DD-PBE0 on HSE06 geometries predicts that the phosphorus–fluorine complex (P_C–F_C) in 4H-silicon carbide (4H polytype, charge +1, spin 1/2, on the quasi-cubic site of C and the quasi-cubic site of C, about C1 symmetry, nucleus: Si with 2 C at 1.86 to 1.89 Å, 1 P at 2.24 Å and 1 Si at 2.48 Å, 3.19 Å from the atom with the most spin) has an atomic spin population (Voronoi partitioning) of 0.076 electrons.
harmonic transition-state theory on rev-vdW-DF2 predicts that the reaction N2O* → NO* + N* on Mo(110) with 1.1 toluene per nm² preadsorbed (1.75 nm² cell) (remark: this method missed its lab check on clean surfaces' barriers; an adsorbed state may be short-lived; it may split as it lands) has a log10 of the rate constant of the forward reaction in s⁻¹ at 200 °C of 13.0, a log10 of the rate constant of the forward reaction in s⁻¹ at 300 °C of 13.1 and a log10 of the rate constant of the forward reaction in s⁻¹ at 400 °C of 13.1.
r2SCAN+rVV10 gives SiH3(ads) on bare monoclinic-phase HfO2(-111) (coverage 0.76 per nm², intact) a Bader charge on the adsorbate (net, positive for electron loss) of 0.79 e, a vacuum energy level shift on adsorption of 0.13 eV and a modulus of the adsorbate's Hirshfeld-projected spin magnetic moment of 0.09 μB.
RPBE at r2SCAN's lattice predicts that the silicon–gallium complex (Si_Hf–Ga_Hf) in HfZrO4 (HZO) in Pc, no. 7 (polar orthorhombic phase, Hf and Zr in alternate (001) planes, charge -1, C1 symmetry, local vibrational mode: the 2nd highest of 3, mainly a stretch of O-Si) (remark: its lab check passed, but had no case like this) has a harmonic vibrational frequency of 853 cm⁻¹.
DD-PBE0 on HSE06 geometries gives the aluminum–aluminum complex (Al_Si–Al_Si) in ZrSiO4 (zirconium silicate) in I4_1/amd, no. 141 (charge -1, spin 1/2, about Cs symmetry, nucleus: Al with 4 O at 1.70 to 1.81 Å, part of the defect, 1.81 Å from the atom with the most spin) (remark: this charge is never the stable one; the sign means little, as η is near 1) a ²⁷Al C_Q of 13.3 MHz.
ωB97X-D3(BJ) gives the gas-phase oxidative addition Rh(EtCp)(CO) + HI → RhH(EtCp)I(CO) a Hirshfeld (stockholder) charge of rhodium in the product of 0.28 e.
DD-PBE0 on HSE06 geometries predicts that the cadmium–boron complex (Cd_Ga–B_Ga) in GaN (gallium nitride) (charge 0, spin 1/2, about C1 symmetry) has an integrated spin density summed over all B sites of -0.01 electrons, an integrated spin density summed over all Cd sites of 0.04 electrons, an integrated spin density summed over all Ga sites of -0.01 electrons and an integrated spin density summed over all N sites of 0.98 electrons.
r2SCAN+rVV10 predicts that the etch step (*Ge)SiI3 + H2O(g) → *GeH + SiI3(OH)(g) (H2O breaking the last Si-Ge back bond) on hydrogen-terminated germanium (111) with one Ge-H bond per top-layer atom (1.25 nm² cell) (remark: this method missed its lab check on barriers) has a forward barrier from the adsorbed state of 1.68 eV, a saddle-point energy relative to the separated-reactant asymptote of 1.43 eV, a reverse activation barrier with respect to the adsorbed final state of 2.14 eV and an overall activation energy (maximum energy rise from any state to any later state, desorption included) of 1.68 eV.
ωB97M-V//ωB97X-D3(BJ) gives an intermediate of the gas-phase ligand exchange AlH(CH3CH(CH3)O)(CH3) + AlH3 → AlH2(CH3CH(CH3)O) + AlH2(CH3) (singlet, with both the old and the new bonds) (remark: not checked against measurements) an enthalpy minus the summed enthalpies of the isolated reactants, all at 298 K of -98.7 kJ/mol.
PBEsol on r2SCAN geometries predicts that Au on Si's site in Mo3Si in Pm-3n (remark: not checked against measurements) has a solution energy of Au relative to bulk Au and bulk Si of 1.97 eV.
r2SCAN-D4//ωB97X-D3(BJ) gives the gas-phase dissociation Mg(EtCp)(NH2) → Mg(EtCp) + NH2 (remark: not checked against measurements) a 0 K bond dissociation energy of 3.35 eV.
rev-vdW-DF2 on r2SCAN+rVV10 geometries predicts that one N2 molecule in non-crystalline As2Se3 (at one cell's lowest site, centred 3.27 Å from the nearest atom of the undisturbed glass, closest contact N to Se 3.38 Å) (remark: not checked against measurements; a learned potential made the glass) has a binding energy of the dissolved species in the host (free gas as zero, negative if bound) of -0.17 eV.